First-principles data

With DFT (r2SCAN), we obtain for Zr2Cu2Zn15 [R-3m] a states at the Fermi level per eV per atom of its element (Zr 4d) of 1.05, a states at the Fermi level per eV per atom of its element (Cu 3d) of 0.067 and a states at the Fermi level per eV per atom of its element (Zn 3d) of 0.007.

Calculations on Nb3Ir4Ga [P4/mmm] with DFT (r2SCAN) yield a states at the Fermi level per eV per atom of its element (Nb 4d) of 0.97, a states at the Fermi level per eV per atom of its element (Ir 5d) of 0.36, a states at the Fermi level per eV per atom of its element (Ga 4s) of 0.013 and a states at the Fermi level per eV per atom of its element (Ga 4p) of 0.10.

With DFT (r2SCAN), we obtain for Zr6AgIn [No. 200] a states at the Fermi level per eV per atom of its element (Zr 4d) of 1.07, a states at the Fermi level per eV per atom of its element (Ag 4d) of 0.065, a states at the Fermi level per eV per atom of its element (In 5s) of 0.030 and a states at the Fermi level per eV per atom of its element (In 5p) of 0.17.

With DFT (r2SCAN), we obtain for Sr2ZnGa [No. 11] a states at the Fermi level per eV per atom of its element (Sr 4d) of 0.57, a states at the Fermi level per eV per atom of its element (Zn 3d) of 0.006, a states at the Fermi level per eV per atom of its element (Ga 4s) of 0.022 and a states at the Fermi level per eV per atom of its element (Ga 4p) of 0.69.

With DFT (r2SCAN), we obtain for ZrMn4Ge6 [No. 42] a states at the Fermi level per eV per atom of its element (Zr 4d) of 0.73, a states at the Fermi level per eV per atom of its element (Mn 3d) of 0.88, a states at the Fermi level per eV per atom of its element (Ge 4s) of 0.027 and a states at the Fermi level per eV per atom of its element (Ge 4p) of 0.25.

With r2SCAN+U, we obtain for Ba2Tb2Co4O11 [No. 3] a states at the Fermi level per eV per atom of its element (Ba 5d) of 0.003, a states at the Fermi level per eV per atom of its element (Tb 5d) of 0.007, a states at the Fermi level per eV per atom of its element (Co 3d) of 0.15 and a states at the Fermi level per eV per atom of its element (O 2p) of 0.075.

With DFT (r2SCAN), we obtain for CoRuAl2 [No. 225] a states at the Fermi level per eV per atom of its element (Co 3d) of 0.39, a states at the Fermi level per eV per atom of its element (Ru 4d) of 0.36 and a states at the Fermi level per eV per atom of its element (Al 3p) of 0.13.

With DFT (r2SCAN), we obtain for Sc13Zr3 [No. 38] a states at the Fermi level per eV per atom of its element (Sc 3d) of 0.68 and a states at the Fermi level per eV per atom of its element (Zr 4d) of 0.85.

Calculations on ZrPt3Al2 [No. 194] with DFT (r2SCAN) yield a states at the Fermi level per eV per atom of its element (Zr 4d) of 0.70, a states at the Fermi level per eV per atom of its element (Pt 5d) of 0.24 and a states at the Fermi level per eV per atom of its element (Al 3p) of 0.18.

With DFT (r2SCAN), we obtain for RuNbO4 [No. 109] a states at the Fermi level per eV per atom of its element (Ru 4d) of 0.47, a states at the Fermi level per eV per atom of its element (Nb 4d) of 0.035 and a states at the Fermi level per eV per atom of its element (O 2p) of 0.036.

With DFT (r2SCAN), we obtain for Ca3InH2 [No. 63] a states at the Fermi level per eV per atom of its element (Ca 3d) of 0.30, a states at the Fermi level per eV per atom of its element (In 5s) of 0.009, a states at the Fermi level per eV per atom of its element (In 5p) of 1.21 and a states at the Fermi level per eV per atom of its element (H 1s) of 0.014.

Calculations on La2Ni4ZnSi3 [No. 115] with DFT (r2SCAN) yield a states at the Fermi level per eV per atom of its element (La 5d) of 0.62, a states at the Fermi level per eV per atom of its element (La 4f) of 0.075, a states at the Fermi level per eV per atom of its element (Ni 3d) of 0.54, a states at the Fermi level per eV per atom of its element (Zn 3d) of 0.013 and a states at the Fermi level per eV per atom of its element (Si 3p) of 0.43.